Calculated properties

When the recoil ejection of HfF from the surface of reconstructed clean m-HfO$_{2}$(001) surface, subsequently with O exchanged for 2 F (0.9 per nm²) (kick along the outward normal to the entire HfF group with the ligands it shares with neighbours, 6 Hf–O and 1 F–Hf surface bonds, Hf 1.42 Å beneath the top atom, cell area 1.06 nm², 0 K) is calculated with DFT-r2SCAN (remark: not checked against measurements), the frozen-atom removal energy (to take neutral HfF far away with every atom frozen) is 23.12 eV. When the recoil ejection of Al(OH) from the surface of rearranged form of amorphous Al2O3 with OH (kick along the outward normal to the group Al(OH) as a whole, which has 3 Al-O bonds to the surface and whose Al lies 1.63 Å below the highest atom, 1.11 nm² cell at 0 K) is calculated with PBEsol on r2SCAN geometries (remark: not checked against measurements; a learned potential made the glass), the frozen-atom removal energy (to take neutral Al(OH) far away with every atom frozen) is 11.48 eV. We ran PBEsol on r2SCAN geometries on the recoil ejection of O from the surface of initially bare Al(110), then modified (added O: 17.8 per nm²) (kick along the outward normal to the O atom, which has 2 O-Al bonds to the surface and is outermost, 0.90 nm² cell at 0 K) (remark: the same calculation in r2SCAN missed its lab check on differences between elements' cohesive energies) and found that its frozen-atom removal energy (to take neutral O far away with every atom frozen) is 9.19 eV. When the recoil ejection of SiF2 from the surface of H-terminated Si$_{0.5}$Ge$_{0.5}$(100)-(2×1), one H per dimer atom, with F replacing H at 4.9 nm⁻² (T = 0 K, supercell area 1.22 nm², outward normal recoil of the whole SiF$_{2}$ species, with its Si atom 3.01 Å deeper than the topmost atom and 2 Si–Si bonds to the surface) is calculated with r2SCAN+rVV10 on r2SCAN geometries (remark: not checked against measurements), the frozen-atom removal energy (to take neutral SiF2 far away with every atom frozen) is 3.95 eV. We ran HSE06 on r2SCAN geometries on the recoil ejection of InF from the surface of initially bare amorphous InGaZnO4, then modified (O replaced by 2 F: 7.7 per nm²) (kick along the outward normal to the group InF as a whole with ligands that it shared with its neighbours, which has 2 In-O, 3 In-F and 1 F-Zn bonds to the surface and whose In lies 1.78 Å below the highest atom, 1.16 nm² cell at 0 K) (remark: not checked against measurements; a learned potential made the glass) and found that its frozen-atom removal energy (to take neutral InF far away with every atom frozen) is 9.15 eV. When the recoil ejection of N from the surface of β-Si3N4(0001) with 6.0 Cl and 6.0 NH per nm² (kick along the outward normal to the N atom, which has 3 N-Si bonds to the surface and lies 1.73 Å below the highest atom, 1.50 nm² cell at 0 K) is calculated with PBEsol on r2SCAN geometries (remark: not checked against measurements), the frozen-atom removal energy (to take neutral N far away with every atom frozen) is 11.16 eV. We ran DFT-r2SCAN on the recoil ejection of Ga from the surface of bare GaN(10$\bar{1}$0) slab (outward normal impulse on the gallium atom, bound to the surface via 4 nitrogen neighbors and recessed 0.82 Å from the highest atom, 0.99 nm² simulation cell at 0 K) (remark: not checked against measurements) and found that its frozen-atom removal energy (to take neutral Ga far away with every atom frozen) is 10.62 eV.